baddeleyite-type HfO2, S–vacancy defect pair (S_{O}–V_{O}), charge -1, spin 1/2, on the O site with 3 Hf at a mean 2.08 Å and the O site with 3 Hf at a mean 2.08 Å, about C1 symmetry, nucleus: Hf with 7 O at 2.07 to 2.26 Å, 3.09 Å from the atom with the most spin by hybrid DFT (HSE06) (remark: hardly checked against measurements for such a metal; this charge is never the stable one; the orbital term is left out, and may be large; the isotropic part lacks core polarization) => isotropic ¹⁷⁷Hf hyperfine coupling a -16.5 MHz, axial ¹⁷⁷Hf hyperfine coupling b (A∥ = a + 2b) 6.49 MHz
HfZrO4 (space group Pc), Ag substituting for Hf (Ag_{Hf}), polar orthorhombic phase, Hf and Zr in alternate (001) planes, charge 0, spin 1/2, about C1 symmetry, nucleus: Hf with 7 O at 2.09 to 2.25 Å, 3.79 Å from the atom with the most spin by r2SCAN on HSE06 geometries (remark: hardly checked against measurements for such a metal; the isotropic part lacks core polarization) => isotropic ¹⁷⁷Hf hyperfine coupling a -9.29 MHz, axial ¹⁷⁷Hf hyperfine coupling b (A∥ = a + 2b) 0.81 MHz
zircon-type HfSiO4, F–vacancy defect pair (F_{O}–V_{Hf}), charge 0, spin 1/2, about C1 symmetry, nucleus: Hf with 8 O at 2.11 to 2.27 Å, 4.59 Å from the atom with the most spin by r2SCAN on HSE06 geometries (remark: this charge is never the stable one; the isotropic part lacks core polarization) => isotropic ¹⁷⁷Hf hyperfine coupling a -1.51 MHz, axial ¹⁷⁷Hf hyperfine coupling b (A∥ = a + 2b) -0.06 MHz